Q: What does DFT-LDA give for polar orthorhombic (Pca21) ZrO2 with Ce on 6.25% of the cation sites ((001) film at +3% biaxial strain, one quasi-random Zr30Ce2O64 cell, uniform polarization reversal through the tetragonal structure) (remark: not checked against measurements; the tetragonal structure is no minimum here, so the path may pass by others)?
A: The energy of the reversed state relative to the start, with the dopants left in place is 2.5 meV per formula unit and the spontaneous polarization (half the charge switched along c) is 43.7 μC/cm².

Task: estimate the r2SCAN meta-GGA result for Pca2₁ ZrO2 with Sr on 6.25% and Nb on 12.5% of the cation sites (stress-free, one quasi-random Zr26Nb4Sr2O64 cell, uniform polarization reversal with the polar and spacer layers swapping roles) (remark: not checked against measurements).
Answer: energy of the reversed state relative to the start, with the dopants left in place 4.9 meV per formula unit and spontaneous polarization (half the charge switched along c) 44.5 μC/cm²

Q: What does DFT-LDA give for Pca2₁ HfO2 with Sr on 3.12% and Ta on 6.25% of the cation sites (stress-free, one quasi-random Hf29Ta2SrO64 cell, uniform polarization reversal with the polar and spacer layers swapping roles) (remark: not checked against measurements)?
A: The energy of the reversed state relative to the start, with the dopants left in place is 0.1 meV per formula unit and the spontaneous polarization (half the charge switched along c) is 56.7 μC/cm².

Q: What does DFT (PBEsol) give for Pca2₁ ZrO2 with Zn on 3.12% and W on 3.12% of the cation sites (stress-free, one quasi-random Zr30ZnWO64 cell, uniform polarization reversal with the polar and spacer layers swapping roles) (remark: not checked against measurements)?
A: The energy of the reversed state relative to the start, with the dopants left in place is -1.0 meV per formula unit and the spontaneous polarization (half the charge switched along c) is 53.1 μC/cm².

Q: What does r2SCAN+rVV10 give for polar orthorhombic (Pca21) ZrO2 with La on 6.25% of the cation sites, compensating vacancies on 1.56% of the O sites and uncompensated vacancies on 3.12% of the O sites (stress-free, one quasi-random Zr30La2O61 cell, uniform polarization reversal with oxygen crossing the cation planes, through Pbcm) (remark: not checked against measurements; an electronic state is unsure)?
A: The energy of the reversed state relative to the start, with the dopants left in place is 5.4 meV per formula unit and the spontaneous polarization (half the charge switched along c) is 69.1 μC/cm².

Task: estimate the r2SCAN+rVV10 result for Pca2₁ ZrO2 with Y on 12.5% and W on 6.25% of the cation sites (stress-free, one quasi-random Zr26Y4W2O64 cell, uniform polarization reversal through the tetragonal structure) (remark: not checked against measurements; the tetragonal structure is distorted).
Answer: energy of the reversed state relative to the start, with the dopants left in place -0.4 meV per formula unit and spontaneous polarization (half the charge switched along c) 48.9 μC/cm²

Task: estimate the DFT-LDA result for Pca2₁ HfO2 with Ca on 3.12% and W on 3.12% of the cation sites (stress-free, one quasi-random Hf30CaWO64 cell, uniform polarization reversal through the tetragonal structure) (remark: not checked against measurements).
Answer: energy of the reversed state relative to the start, with the dopants left in place -2.9 meV per formula unit and spontaneous polarization (half the charge switched along c) 56.5 μC/cm²

Task: estimate the DFT-LDA result for Pca2₁ HfO2 with La on 6.25% and V on 6.25% of the cation sites (stress-free, one quasi-random Hf28La2V2O64 cell, uniform polarization reversal with the polar and spacer layers swapping roles) (remark: not checked against measurements).
Answer: energy of the reversed state relative to the start, with the dopants left in place 2.7 meV per formula unit and spontaneous polarization (half the charge switched along c) 51.8 μC/cm²